| formula | symmetry | system | theory | remark | result |
|---|---|---|---|---|---|
| monoclinic zirconia | - | silicon-for-zirconium substitution adjacent to a tantalum-for-zirconium substitution, charge -1, C1 symmetry, atom: the defect's Si, with 3 O as neighbours | r2SCAN | - | on-site force constant along the stiffest axis (all other atoms fixed) 20.6 eV/Å²; intermediate principal value of the onsite force-constant tensor Φii (all other atoms clamped) 16.9 eV/Å²; on-site force constant along the softest direction (all other atoms fixed) 14.8 eV/Å² |
| α-Al2O3 | R-3c | C on O's site next to C on O's site, charge 0, C1 symmetry, atom: the other of the defect's two C, with 1 C and 4 Al as neighbours | r2SCAN | - | on-site force constant along the stiffest axis (all other atoms fixed) 36.9 eV/Å²; intermediate principal value of the onsite force-constant tensor Φii (all other atoms clamped) 25.0 eV/Å²; on-site force constant along the softest direction (all other atoms fixed) 13.9 eV/Å² |
| zirconium silicate | I4_1/amd, no. 141 | zirconium vacancy adjacent to interstitial hydrogen, charge -3, C1 symmetry, atom: the defect's H, with 1 O as neighbours | r2SCAN | - | on-site force constant along the stiffest axis (all other atoms fixed) 44.5 eV/Å²; intermediate principal value of the onsite force-constant tensor Φii (all other atoms clamped) 2.73 eV/Å²; on-site force constant along the softest direction (all other atoms fixed) 0.71 eV/Å²; harmonic ZPE(H) − ZPE(D) 83 meV |
| hafnium silicate | I4_1/amd, no. 141 | fluorine-for-oxygen substitution adjacent to an oxygen vacancy, charge +3, C1 symmetry, atom: the defect's F, with 2 Hf and 2 O as neighbours | r2SCAN | - | on-site force constant along the stiffest axis (all other atoms fixed) 13.9 eV/Å²; intermediate principal value of the onsite force-constant tensor Φii (all other atoms clamped) 8.52 eV/Å²; on-site force constant along the softest direction (all other atoms fixed) 2.80 eV/Å² |
| c-silicon | - | sulfur substitutional adjacent to a tellurium substitutional, charge +1, nearly C3v symmetry, atom: the defect's S, with 3 Si as neighbours | r2SCAN | a nearby empty level may soften the modes too much | on-site force constant along the stiffest axis (all other atoms fixed) 10.1 eV/Å²; intermediate principal value of the onsite force-constant tensor Φii (all other atoms clamped) 7.71 eV/Å²; on-site force constant along the softest direction (all other atoms fixed) 3.55 eV/Å² |
| 2H-molybdenum disulfide | - | chlorine-for-sulfur substitution adjacent to a nitrogen-for-sulfur substitution, 2H polytype, at the measured lattice, charge 0, C3v symmetry, atom: the defect's N, with 3 Mo as neighbours | r2SCAN | - | on-site force constant along the stiffest axis (all other atoms fixed) 16.9 eV/Å²; intermediate principal value of the onsite force-constant tensor Φii (all other atoms clamped) 16.6 eV/Å²; on-site force constant along the softest direction (all other atoms fixed) 14.7 eV/Å² |
| 2H-tungsten diselenide | P6_3/mmc, no. 194 | nitrogen-for-selenium substitution adjacent to a tantalum-for-tungsten substitution, 2H polytype, at the measured lattice, charge 0, Cs symmetry, atom: the defect's N, with 2 W and 1 Ta as neighbours | r2SCAN | - | on-site force constant along the stiffest axis (all other atoms fixed) 18.9 eV/Å²; intermediate principal value of the onsite force-constant tensor Φii (all other atoms clamped) 17.3 eV/Å²; on-site force constant along the softest direction (all other atoms fixed) 15.6 eV/Å² |
| 3C-silicon carbide | F-43m, no. 216 | boron-for-silicon substitution adjacent to a carbon-on-silicon antisite, 3C polytype, charge +1, Cs symmetry, atom: the defect's C, with 3 C as neighbours | r2SCAN | the structure may be metastable in r2SCAN | on-site force constant along the stiffest axis (all other atoms fixed) 32.2 eV/Å²; intermediate principal value of the onsite force-constant tensor Φii (all other atoms clamped) 22.9 eV/Å²; on-site force constant along the softest direction (all other atoms fixed) 9.02 eV/Å² |